Pt7Ag5 (space group P2/m), (100) surface, 17.8 Å film
functional: PBEsol
surface energy γ: 1.9 J m-2

NiAgIn2 (space group Imm2)
functional: TM
DOS near EF (about ±0.2 eV): 0.444 states/eV per atom
average electron speed at the Fermi level: 7.275 10⁵ m/s

MgPt6Al (space group P4/mmm), neutral Al-site vacancy, 32-atom supercell, referenced to the pure elements
functional: r²SCAN
formation energy: 3.5 eV

PtCu4 (space group I4/m)
functional: PET-OMAD-S (machine-learned potential)
bulk modulus: 174 GPa

Sc4BiSe3 (space group I4/mmm)
functional: PET-OMat-S (machine-learned potential)
formation energy per atom: -1.3 eV/atom

MgCd2Zn3Se6 (space group Cm), neutral O interstitial, supercell of 36 atoms
functional: LDA
theoretical largest eigenvalue gap in the neighborhood of the Fermi level: 0.860 eV
theoretical E_gap (HOMO-LUMO): 0.860 eV

BiSb5SeTe8 (space group Cm), 2D form, layer number N = 1
functional: r2SCAN+D3(BJ)
remark: doubtful
ionization potential (IP): 5.1 eV

TaW3Se6Te2 (space group P3m1), Cl on the Se site (site 6 of 6), site fraction 1/18
functional: MS0
remark: doubtful
DOS near EF (about ±0.4 eV): 0.362 states/eV per atom

(10-10)-oriented Ca3ZnAl3Ge2 surface (space group P-62m), film 12.1 angstroms in thickness
functional: r²SCAN
surface energy γ: 0.9 J m-2

Hf2PtS2Se4 (space group Cm)
functional: HSE06+D3(BJ)
theoretical bandgap energy: 1.5 eV

Y2Co2Zn (space group P4/mbm)
functional: LDA
DOS near EF (about ±0.4 eV): 0.939 states/eV per atom

Ti6Ni7Al16 (space group Fm-3m)
functional: HSE06
formation energy per atom: -0.6 eV/atom

(11-20)-oriented BaSrNCl surface (space group R3m), film 15.7 angstroms in thickness
functional: optB88-vdW
CBM depth below vacuum: 1.8 eV

YbPt2 (space group Fd-3m), neutral Pt-site vacancy, Yb-rich case, periodic cell with 24 atoms
functional: LDA
formation energy: 1.1 eV

Hf3GaN2 (space group P63/mmc), Si on the Ga site, 12.5% Si doping
functional: HSE06
DOS near EF (about ±0.4 eV): 0.253 states/eV per atom

InGa2AlP4 (space group P1)
functional: DD-r2SCANH
theoretical largest eigenvalue gap in the neighborhood of the Fermi level: 2.187 eV
theoretical E_gap (HOMO-LUMO): 2.187 eV